Calculations on In6Al2Te7S (Amm2) with MACE-MPA-0 (machine-learned potential) yield a volume of 32 Å³ per atom.